With r2SCAN, we obtain for the (001) facet of B19 MoIr [Pmma, orthorhombic] a surface energy γ of 2.62 J m⁻². With r2SCAN, we obtain for the (111) facet of hafnium tin oxide (HfSnO4) [P2/c, monoclinic] a surface energy γ of 1.39 J m⁻². Calculations on the (101) facet of CuIn23Sb8S48 [Pm, monoclinic] with r2SCAN yield a surface energy γ of 0.17 J m⁻². Calculations on the (001) facet of YB2C2 [Pbam, orthorhombic] with r2SCAN yield a surface energy γ of 1.84 J m⁻². With r2SCAN, we obtain for the (10-14) surface of B2C3N6 [R-3c] a surface energy γ of 0.09 J m⁻². Calculations on the (001) surface of Si5O4N4 [Pmn21] with r2SCAN (remark: may be polar) yield a surface energy γ of 2.30 J m⁻². With r2SCAN, we obtain for the (101) facet of BaRhPdInSn [P4/nmm, tetragonal] a surface energy γ of 0.89 J m⁻². Calculations on the (10-17) facet of manganese scandium nitride (Mn4ScN5) [R-3m, rhombohedral] with r2SCAN yield a surface energy γ of 1.10 J m⁻². Calculations on the (001) facet of Hf3GaGe4Te [I-4m2, tetragonal] with r²SCAN+rVV10 yield a surface energy γ of 0.28 J m⁻². With r2SCAN, we obtain for the (331) surface of TaNbWOs [F-43m] a surface energy γ of 3.35 J m⁻². With r2SCAN, we obtain for the (01-12) facet of ordered Ga0.75Al1.25O3 [R3c, rhombohedral] (remark: may be polar) a surface energy γ of 2.05 J m⁻². Calculations on the (230) facet of silver zinc aluminum oxide (AgZn2AlO4) [Pmn2_1, orthorhombic] with r2SCAN yield a surface energy γ of 0.90 J m⁻². With r²SCAN+rVV10, we obtain for the (100) facet of silver cobalt telluride (AgCoTe4) [P2_1/c, monoclinic] a surface energy γ of 0.46 J m⁻². With r2SCAN, we obtain for the (10-2) surface of Ca2Zr3O8 [P-1] a surface energy γ of 0.97 J m⁻². With r2SCAN, we obtain for the (001) facet of Sc17RuTaMo2O36 [P1, triclinic] a surface energy γ of 0.85 J m⁻². Calculations on the (100) facet of cerium zirconium nitride (CeZr2N4) [Pnma, orthorhombic] with r2SCAN yield a surface energy γ of 1.41 J m⁻².